crystal; symmetry; functional; remark; heat of formation [eV/atom]; experimental value
LaNi2SnPb; I4mm; PET-OMat-S (machine-learned potential); -; -0.4; -
Mg2Cd2HgSe5; P3m1; PBE; -; -0.8; -
orthorhombic In₂Ga₂As₃Sb; Amm2; PET-OMAD-S (machine-learned potential); -; -0.2; -
rock-salt vanadium carbide; Fm3̄m; AM05; -; -0.5; formation enthalpy = -100.9 kJ/mol (NaCl type)
Co4GeSi3; R3; PET-OMat-S (machine-learned potential); -; -0.5; -
beta-germanium nitride; P6₃/m; r2SCAN; doubtful: it includes the strain energy of another functional's geometry; -0.2; Ge3N4 (phase not stated): formation enthalpy = -15.7 kcal/mol (298 K)
orthorhombic BAlPSb; Pmm2; r2SCAN; doubtful: it includes the strain energy of another functional's geometry; 0.1; -
tetragonal La₂RuAlO₆; I4/m; PBE; -; -2.6; -